| compound | symmetry | case | method | substitution energy [eV] |
|---|---|---|---|---|
| ScYCS | P63mc | N_{C}, 1/8 substitution | DFT-HSE06 | -2.47 |
| AlCuIrNb | F-43m | Sn_{Al}, 1/8 substitution | DFT-r2SCAN | 1.66 |